[rev-vdW-DF2] CrAlCl6 (R3, no. 146): mass density = 2.757 g/cm^3, mean nearest-neighbour (NN) spacing = 2.331 Å, lattice parameter along the a axis = 5.943 Å, cell parameter along the c axis = 17.23 Å, mean bond length between the Al site and its 6 nearest neighbours = 2.330 Å
[DFT (PBEsol)] Cu2ZrN2 (P-3m1, no. 164): mass density = 7.600 g/cm^3, mean nearest-neighbour (NN) spacing = 2.115 Å, lattice parameter along the a axis = 3.292 Å, cell parameter along the c axis = 5.735 Å, mean bond length between the N site and its 7 nearest neighbours = 2.210 Å
[DFT (PBEsol)] NbMo (Cmmm, no. 65): mass density = 9.634 g/cm^3, mean nearest-neighbour (NN) spacing = 2.753 Å, lattice parameter along the a axis = 3.195 Å, cell parameter along the b axis = 4.544 Å, cell parameter along the c axis = 4.484 Å, shortest Mo nearest-neighbor distance = 2.753 Å
[DFT (PBE)] Fe6CuNi (P4/mmm): mass density = 8.107 g/cm^3, mean nearest-neighbour (NN) spacing = 2.474 Å, lattice parameter along the a axis = 3.979 Å, cell parameter along the c axis = 5.917 Å, mean bond length between the Cu site and its 14 nearest neighbours = 2.649 Å
[PBE+D3(BJ)] Ca2Sb2Te5 (P-3m1, no. 164): mass density = 5.639 g/cm^3, mean nearest-neighbour (NN) spacing = 3.069 Å, lattice parameter along the a axis = 4.345 Å, cell parameter along the c axis = 17.32 Å, mean bond length between the Ca site and its 6 nearest neighbours = 3.126 Å
[DFT (PBEsol)] KYHg2Cl8 (Cm): mass density = 3.375 g/cm^3, mean nearest-neighbour (NN) spacing = 2.534 Å, lattice parameter along the a axis = 22.83 Å, cell parameter along the b axis = 5.038 Å, cell parameter along the c axis = 7.025 Å, angle β between the conventional lattice vectors a and c = 98.24 deg
[DFT (PBEsol)] CuCo5Te8 (F-43m, no. 216): mass density = 8.007 g/cm^3, mean nearest-neighbour (NN) spacing = 2.457 Å, lattice parameter along the a axis = 10.46 Å, mean bond length between the Te site and its 4 nearest neighbours = 2.498 Å
[r2SCAN meta-GGA] CuBiCl4 (R-3m, no. 166): mass density = 4.776 g/cm^3, mean nearest-neighbour (NN) spacing = 2.422 Å, lattice parameter along the a axis = 5.197 Å, cell parameter along the c axis = 18.48 Å, mean distance between the Cl site and its first-shell neighbors = 3.144 Å
[rev-vdW-DF2] InScPBr (P4mm, no. 99): mass density = 4.055 g/cm^3, mean nearest-neighbour (NN) spacing = 2.801 Å, lattice parameter along the a axis = 3.629 Å, cell parameter along the c axis = 8.417 Å, mean bond length between the Br site and its 4 nearest neighbours = 3.059 Å
[DFT (PBEsol)] CuSbS2 (R-3m): mass density = 5.711 g/cm^3, mean nearest-neighbour (NN) spacing = 2.576 Å, lattice parameter along the a axis = 3.777 Å, cell parameter along the c axis = 17.61 Å, mean bond length between the S site and its 6 nearest neighbours = 2.634 Å; vs expt.: CuSbS2 (chalcostibite, Pnma): density 4.95 g/cm³ (natural mineral)
[DFT (PBE)] Sn2FeNbO6 (Pmm2, no. 25): mass density = 5.544 g/cm^3, mean nearest-neighbour (NN) spacing = 1.965 Å, lattice parameter along the a axis = 3.822 Å, cell parameter along the b axis = 7.816 Å, cell parameter along the c axis = 4.834 Å, mean bond length between the Sn site and its 12 nearest neighbours = 2.909 Å
[PBE+D3(BJ)] bismuth monoiodide (BiI) (P6_3/mmc, no. 194): mass density = 6.056 g/cm^3, mean nearest-neighbour (NN) spacing = 3.173 Å, lattice parameter along the a axis = 5.789 Å, cell parameter along the c axis = 6.347 Å, shortest Bi nearest-neighbor distance = 3.173 Å
[DFT (PBEsol)] Bi2ScAlO6 (R3, no. 146): mass density = 7.947 g/cm^3, mean nearest-neighbour (NN) spacing = 2.018 Å, lattice parameter along the a axis = 5.542 Å, cell parameter along the c axis = 13.80 Å, mean bond length between the Sc site and its 6 nearest neighbours = 2.099 Å
[DFT (PBE)] stishovite (SiO2) (P42/mnm): mass density = 4.087 g/cm^3, mean nearest-neighbour (NN) spacing = 1.782 Å, lattice parameter along the a axis = 4.249 Å, cell parameter along the c axis = 2.704 Å, mean bond length between the Si site and its 6 nearest neighbours = 1.803 Å; vs expt.: density 4.3 g/cm³ (stishovite, approximate), a = 4.178 Å (stishovite, 296 K, X-ray diffraction)
[DFT (PBEsol)] Mn (Fm-3m): mass density = 8.815 g/cm^3, mean nearest-neighbour (NN) spacing = 2.446 Å, lattice parameter along the a axis = 3.459 Å, shortest Mn nearest-neighbor distance = 2.446 Å; vs expt.: Mn (α, I-43m): density 7.43 g/cm³ (298 K)
[DFT (PBE)] ScY2Zn8In (Pmm2, no. 25): mass density = 6.231 g/cm^3, mean nearest-neighbour (NN) spacing = 2.704 Å, lattice parameter along the a axis = 4.449 Å, cell parameter along the b axis = 6.710 Å, cell parameter along the c axis = 7.683 Å, mean bond length between the Sc site and its 14 nearest neighbours = 3.046 Å
[rev-vdW-DF2] WSTe (P-6m2, no. 187): mass density = 8.886 g/cm^3, mean nearest-neighbour (NN) spacing = 2.584 Å, lattice parameter along the a axis = 3.339 Å, mean bond length between the W site and its 6 nearest neighbours = 2.584 Å
[DFT (PBEsol)] Pd2CrNiO4 (P2/m): mass density = 7.523 g/cm^3, mean nearest-neighbour (NN) spacing = 1.948 Å, lattice parameter along the a axis = 4.937 Å, cell parameter along the b axis = 2.892 Å, cell parameter along the c axis = 6.205 Å, angle β between the conventional lattice vectors a and c = 105.1 deg
[r2SCAN meta-GGA] HfZr2NbO8 (Cm, no. 8): mass density = 5.772 g/cm^3, mean nearest-neighbour (NN) spacing = 2.052 Å, lattice parameter along the a axis = 11.22 Å, cell parameter along the b axis = 3.988 Å, cell parameter along the c axis = 8.025 Å, angle β between the conventional lattice vectors a and c = 111.3 deg
[r2SCAN meta-GGA] LiAuBr2 (R-3m, no. 166): mass density = 6.664 g/cm^3, mean nearest-neighbour (NN) spacing = 2.805 Å, lattice parameter along the a axis = 4.032 Å, cell parameter along the c axis = 19.32 Å, mean bond length between the Li site and its 6 nearest neighbours = 2.779 Å
[DFT (PBEsol)] lithium iridate (Li2IrO3) (C2/m, no. 12): mass density = 5.522 g/cm^3, mean nearest-neighbour (NN) spacing = 1.875 Å, lattice parameter along the a axis = 9.893 Å, cell parameter along the b axis = 5.974 Å, cell parameter along the c axis = 5.249 Å, angle β between the conventional lattice vectors a and c = 99.89 deg
[DFT (PBE)] GaSr2VO6 (P4/mmm, no. 123): mass density = 5.465 g/cm^3, mean nearest-neighbour (NN) spacing = 2.059 Å, lattice parameter along the a axis = 3.888 Å, cell parameter along the c axis = 7.879 Å, mean bond length between the Ga site and its 6 nearest neighbours = 1.999 Å
[DFT (PBE)] CePtBi (F-43m, no. 216): mass density = 11.13 g/cm^3, mean nearest-neighbour (NN) spacing = 2.976 Å, lattice parameter along the a axis = 6.874 Å, mean bond length between the Pt site and its 8 nearest neighbours = 2.976 Å
[DFT (PBEsol)] cubic strontium zirconate (Pm-3m, no. 221): mass density = 5.333 g/cm^3, mean nearest-neighbour (NN) spacing = 2.238 Å, lattice parameter along the a axis = 4.134 Å, mean bond length between the Sr site and its 12 nearest neighbours = 2.923 Å; vs expt.: density 5.48 g/cm³ (cubic, theoretical density), a = 4.154 Å (cubic perovskite)